Calculated properties

We ran optB88-vdW on HfIr2 in Fd-3m and found that its softest optical mode frequency at q = 0 (negative if unstable) is -94.51 cm-1. We ran PBE on RbO4I in F-43m and found that its softest optical mode frequency at q = 0 (negative if unstable) is -95.20 cm-1. When ordered ZnSe0.25S0.75 in P-43m is calculated with r2SCAN, the softest optical mode frequency at q = 0 (negative if unstable) is 84.45 cm-1, the average high-frequency dielectric constant is 5.667 and the birefringence (ne − no) is 0.000. When SiS2 in P6222 is calculated with PET-OMAD-S+D3(BJ) (machine-learned potential), the softest optical mode frequency at q = 0 (negative if unstable) is -63.71 cm-1. We ran PBE on InAlO3 in R3m (-1.5% biaxial strain in the (10-10) plane) and found that its softest optical mode frequency at q = 0 (negative if unstable) is 179.3 cm-1. We ran PBE on ordered Ga0.5Al0.5Sb in R3m (+1.5% biaxial strain in the (0001) plane, other dimensions held) and found that its softest optical mode frequency at q = 0 (negative if unstable) is 46.82 cm-1. We ran PBEsol on fluorite-type Al2Cu (-3% biaxial strain in the (001) plane) and found that its softest optical mode frequency at q = 0 (negative if unstable) is 260.7 cm-1. When wurtzite AlP in P63mc is calculated with PBEsol, the softest optical mode frequency at q = 0 (negative if unstable) is 98.94 cm-1 and the average high-frequency dielectric constant is 8.390. Experimentally, AlP (cubic, F-43m) has an electronic permittivity of 7.4. We ran r2SCAN on chalcopyrite AgInTe2 and found that its softest optical mode frequency at q = 0 (negative if unstable) is 29.45 cm-1. We ran PBEsol on a 2D sheet of H2ZnO2 (+2% biaxial strain in its plane) and found that its softest optical mode frequency at q = 0 (negative if unstable) is 222.0 cm-1. We ran PET-OMat-S (machine-learned potential) on ordered Ge0.25Si0.75 in R3m (+1% biaxial strain in the (0001) plane) and found that its softest optical mode frequency at q = 0 (negative if unstable) is 94.90 cm-1. We ran rVV10 on ordered PbS0.5Se0.5 in P4/nmm and found that its softest optical mode frequency at q = 0 (negative if unstable) is 16.71 cm-1. When TaNi2 in I4/mmm is calculated with PBE, the softest optical mode frequency at q = 0 (negative if unstable) is 169.1 cm-1. When LaHfPt2 in Amm2 is calculated with PET-OMAD-S (machine-learned potential), the softest optical mode frequency at q = 0 (negative if unstable) is 57.47 cm-1. We ran PBE on cubic CsCdCl3 in Pm-3m and found that its softest optical mode frequency at q = 0 (negative if unstable) is 47.62 cm-1. We ran PBEsol+D3 on ordered Cd0.5Hg0.5S0.5Te0.5 in P3m1 (+1% uniaxial strain along [0001], other dimensions held) and found that its softest optical mode frequency at q = 0 (negative if unstable) is 15.86 cm-1. We ran PBEsol on Ru2NiAl in Fm-3m and found that its softest optical mode frequency at q = 0 (negative if unstable) is 148.3 cm-1. We ran MACE-MPA-0 (machine-learned potential) on PtRu3Ge2Si2 in Amm2 and found that its softest optical mode frequency at q = 0 (negative if unstable) is 64.14 cm-1. We ran LDA on chalcopyrite CuGaSe2 in I-42d (-0.8% biaxial strain in the (001) plane) and found that its softest optical mode frequency at q = 0 (negative if unstable) is 67.91 cm-1. When WMoO6 in P4cc (-0.8% biaxial strain in the (001) plane) is calculated with MACE-MPA-0 (machine-learned potential), the softest optical mode frequency at q = 0 (negative if unstable) is -48.67 cm-1. When YScH6O6 in P-6 is calculated with PBEsol, the softest optical mode frequency at q = 0 (negative if unstable) is -134.9 cm-1, the average high-frequency dielectric constant is 3.672, the mean long-wavelength refractive index is 1.916 and the birefringence (ne − no) is 0.108. We ran PET-MAD-S 1.6 (machine-learned potential) on ordered GaSb0.5As0.25P0.25 in P-42m and found that its softest optical mode frequency at q = 0 (negative if unstable) is 65.70 cm-1. We ran PET-OMAD-S (machine-learned potential) on NaPdPSe4 in I4/mcm and found that its softest optical mode frequency at q = 0 (negative if unstable) is 32.34 cm-1. When In2Ga3AlSb6 in P3m1 is calculated with r2SCAN, the softest optical mode frequency at q = 0 (negative if unstable) is 26.63 cm-1. When Fe5Co3Ni2 in Cmmm is calculated with EAM (force field) (remark: doubtful: it relaxed to a cell whose proportions differ from the given one's by over 8%), the softest optical mode frequency at q = 0 (negative if unstable) is 44.03 cm-1. We ran PET-OMat-S (machine-learned potential) on Cu2PbZrS4 in Pm and found that its softest optical mode frequency at q = 0 (negative if unstable) is 36.31 cm-1. When Hf2ZrSnO8 in Pmm2 is calculated with MACE-MPA-0 (machine-learned potential), the softest optical mode frequency at q = 0 (negative if unstable) is -84.24 cm-1. We ran PBEsol on thortveitite-type Ca2As2O7 in C2/m and found that its softest optical mode frequency at q = 0 (negative if unstable) is -74.39 cm-1, its average high-frequency dielectric constant is 3.142 and its mean long-wavelength refractive index is 1.773. We ran PBE on Tl2As2HfS6 in P-3 and found that its softest optical mode frequency at q = 0 (negative if unstable) is 30.73 cm-1, its average high-frequency dielectric constant is 8.021 and its mean long-wavelength refractive index is 2.832. We ran PET-MAD-S 1.6 (machine-learned potential) on Na2PbClF6 in Fm-3m and found that its softest optical mode frequency at q = 0 (negative if unstable) is -125.6 cm-1. When alpha-Zr in P63/mmc (+2% uniaxial strain along [11-20], other dimensions held) is calculated with PBE, the softest optical mode frequency at q = 0 (negative if unstable) is 77.42 cm-1. We ran PET-OMat-S (machine-learned potential) on HfO2 in P42/mnm (on the lattice of TiO2) and found that its softest optical mode frequency at q = 0 (negative if unstable) is -189.5 cm-1.